Crystal	Case	Method	Remark	Result
gas-phase reaction Al(NMe2)(OiPr)2 → Al(OiPr)2 + NMe2	-	a collision-limit estimate on ωB97M-V//PBE0-D3(BJ)	not checked against measurements	log10 of an upper bound on the high-pressure rate constant in s⁻¹ (200 °C) -23.7; log10 of an upper bound on the high-pressure rate constant in s⁻¹ (300 °C) -16.1; log10 of an upper bound on the high-pressure rate constant in s⁻¹ (400 °C) -10.8
oxidative attack of H<sub>2</sub>O<sub>2</sub> on the Si–Sn bond of the SiH<sub>3</sub>–SnH<sub>3</sub> cluster model of SiGeSn in water	microsolvated by 3 additional H2O, c(etchant) = 1 mol/L, oxidation in multiple steps	LC-ωPBE-D3(BJ)/SMD//B3LYP-D4	this method missed its lab check	Gibbs energy of the reactant complex relative to the separated reactants (25 °C) 31.8 kJ/mol; Gibbs energy of the first transition state relative to the separated reactants (Si-O forms, Si-Sn breaks and H transfer, 25 °C) 112.6 kJ/mol; Gibbs energy of the intermediate relative to the separated reactants (with the bond broken and a new group on the center, 25 °C) 104.6 kJ/mol; Gibbs energy of the second transition state relative to the separated reactants (Sn-O forms, O-O breaks and 2 H transfers, 25 °C) 150.5 kJ/mol; Gibbs energy of the product complex relative to the separated reactants (25 °C) -403.8 kJ/mol
the aqueous cleavage of the Hf-O bond of Hf(OH)3-OZr(OH)3 (a cluster model of doped or mixed HfO2) by F⁻	3 further explicit waters, etchant at 1 mol/L, a path on which the metal first binds the new group	ωB97M-V/SMD//B3LYP-D4	this method missed its lab check; includes the metal's uptake of water; the metal may hold too few waters; forms with a further bridge, which can be much lower, were left out	Gibbs energy of the reactant complex relative to the separated reactants (25 °C) -28.1 kJ/mol; Gibbs energy of the first transition state relative to the separated reactants (Hf-F forms, 25 °C) -15.2 kJ/mol; Gibbs energy of the first intermediate relative to the separated reactants (with the bond whole and a new group other than water on the metal, 25 °C) -96.2 kJ/mol; Gibbs energy of the second transition state relative to the separated reactants (2 H transfers, 25 °C) -54.4 kJ/mol; Gibbs energy of the second intermediate relative to the separated reactants (with the bond whole and a new group other than water on the metal, 25 °C) -97.5 kJ/mol; Gibbs energy of the third transition state relative to the separated reactants (Hf-O breaks, 25 °C) -36.7 kJ/mol
the gas-phase reaction CoI(CO)4 → CoI(CO)3 + CO	-	PBE0-D3(BJ)	-	Co-C distance to the leaving ligand in the reactant 1.805 Å; total Wiberg-Mayer bond order to the leaving ligand 0.62; relaxed force constant of the bond that breaks 209 N/m; Bader charge on the leaving ligand in the reactant -0.09 e; electronic dissociation energy to unrelaxed fragments 164 kJ/mol
adsorbed Cp layer on the Si-terminated NiSi<sub>2</sub>(111) surface	A = 1.54 nm²	rev-vdW-DF2	not checked against measurements; at best metastable in rev-vdW-DF2; a forced packing, past saturation	mean formation energy per adsorbate (6.5 per nm², against CH4(g) and H2(g)) 6.57 eV
a free-standing (211) film of 3 cation layers cut from antipolar orthorhombic (Pbca) Hf0.5Zr0.5O2	indexed on a 10.0 × 5.2 × 5.1 Å cell, Hf and Zr in alternate planes, bare	r2SCAN+rVV10	not checked against measurements	surface energy (mean of both faces) 1.6 J/m²; energy relative to the bulk monoclinic (P21/c) phase 752.8 meV per cation; energy of the crystal that it was cut from relative to the bulk monoclinic (P21/c) phase 21.6 meV per cation; magnitude of the difference between its faces' vacuum levels 0.01 eV
tetragonal (P42/nmc) HfO<sub>2</sub> doped with 9.38 at.% Ce (cation basis)	relaxed lattice parameters and positions (zero stress), one Hf<sub>29</sub>Ce<sub>3</sub>O<sub>64</sub> SQS, no configurational averaging	HSE06	not checked against measurements	shortest edge of the pseudocubic cell 5.090 Å; middle edge of the pseudocubic cell 5.095 Å; longest edge of the pseudocubic cell 5.209 Å
Mo(cyclo[CCHCHCHCH])Cp adsorbed on Mo(111)	-	rev-vdW-DF2	-	shortest bond from adsorbate Mo to surface Mo 2.59 Å; shortest bond from adsorbate C to surface Mo 2.23 Å; shortest bond from adsorbate H to surface Mo 2.10 Å; longest Mo-C bond length within the adsorbate 2.58 Å; longest C-C bond length within the adsorbate 1.51 Å
solution-phase equilibrium C<sub>5</sub>H<sub>7</sub>O<sub>2</sub>⁻ + [Sr(H<sub>2</sub>O)<sub>9</sub>]²⁺ ⇌ [Sr(C<sub>5</sub>H<sub>7</sub>O<sub>2</sub>)(H<sub>2</sub>O)<sub>6</sub>]⁺ + 3 H<sub>2</sub>O (solvent: water)	ligand, in any protonation state: acetylacetonate	PBE0-D3(BJ)/SMD//B3LYP-D4 with 12 explicit outer waters	the same calculation in ωB97M-V/SMD missed its lab check; the method's mean absolute error on like measurements is 2.2 log units	log10 of the binding constant at 25 °C 6.6
neutral Rb atom interacting with a neutral Te atom in vacuum	lowest state found, a positive value means Te is the positive end of the dipole	scalar-relativistic r2SCAN	-	dipole moment (0.3 Å apart) -2.26 D; dipole moment (0.35 Å apart) -3.39 D; dipole moment (0.4 Å apart) -2.62 D; dipole moment (0.45 Å apart) -0.58 D; dipole moment (0.5 Å apart) -2.43 D; dipole moment (0.6 Å apart) -2.57 D
a-Si<sub>3</sub>N<sub>4</sub> surface bearing 4.3 NH<sub>2</sub> groups and 4.3 NH groups per nm²	Mo(CO)6 adsorbed on a full inhibitor layer of CF3COOH (bound by CF3COOH + NH2* → C2O2F3* + NH3; 3.4 per nm²), less one molecule per cell,, supercell area of 1.16 nm²	r2SCAN+rVV10	one patch of a glass that a learned potential made; the slab has a lower form	shortest distance from the molecule's O to the surface's Si 3.27 Å; height of the precursor's Mo above the undisturbed layer's top heavy atom -0.2 Å; net Bader charge of the adsorbed molecule 0.00 e
wurtzite Al<sub>0.75</sub>Sc<sub>0.25</sub>N with Hf on 2.08% of the cation sites and C on 2.08% of the anion sites	zero stress, one Al<sub>35</sub>Sc<sub>12</sub>HfCN<sub>47</sub> special quasirandom structure (SQS), single-domain	r2SCAN+rVV10	this method missed its lab check	piezoelectric constant d33 17.2 pm/V; piezoelectric constant d31 -6.2 pm/V; piezoelectric constant d15 -2.4 pm/V; piezoelectric constant d33,f of a clamped film (along c) 10.31 pm/V
adsorbate-free Si(100) with buckled Si-Si dimers in a p(2×2) arrangement	Cl atom (bonded to Si of the surface) of the adsorbed product of the step SiMe3Cl → SiMe3* + Cl*, surface concentration Γ = 0.85 nm⁻²	HSE06 ΔSCF on r2SCAN+rVV10 geometries	its lab check passed, but had no case like this; the product may have lower forms	core-level Cl 2p3/2 binding energy (from the vacuum level of the adsorbate-free surface, calibrated to one measured line) 203.99 eV
amorphous indium gallium zinc oxide with an atomic ratio of In:Ga:Zn = 1:3:6	O atom (bonded to 1 Ga and 3 Zn; 3.78 Å from the defect) at interstitial H (charge -1; as H on metal; nearest metals Ga at 1.6 Å, Zn at 2.1 Å, In at 2.7 Å, Zn at 3.2 Å and Ga at 3.3 Å)	r²SCAN	not checked against measurements; a learned potential made the glass; usually not the lowest form at this charge; includes a lasting rearrangement of the glass; without the cell's charged background, about 0.2 eV higher per unit of positive charge; with the core hole its sign may differ	initial-state O 1s binding-energy shift (relative to its element's mean in the defect-free film) 0.05 eV; initial-state O 1s binding-energy shift (relative to the same atom without the defect) -0.01 eV
amorphous Al2O3 with 7.2 OH per nm²	reaction O-H* + AlMe3 → O-AlMe2* + CH4 (AlMe3 = trimethylaluminium) at a full inhibitor layer of acetic acid (bound by AcOH + OH* → C2H3O2* + H2O; 5.4 per nm²), less one molecule per cell,, 1.11 nm² cell	r2SCAN+rVV10	not checked against measurements; an unconfirmed saddle; one patch of a glass that a learned potential made; the reference layer relaxed to a lower form; the slab has a lower form	transition-state energy (relative to the separated reactants) -0.34 eV; activation barrier (from the adsorbed state) 1.16 eV; shift of the transition-state energy by the inhibitor (inhibited less uninhibited surface, each at its best site) 1.18 eV
reaction SiF<sub>2</sub>ClBr(g) + e⁻ → SiF<sub>2</sub>Br(g) + Cl⁻(g)	-	PBE0-D3(BJ)//ωB97X-D3(BJ)	not checked against measurements	thermochemical threshold energy at 0 K 1.22 eV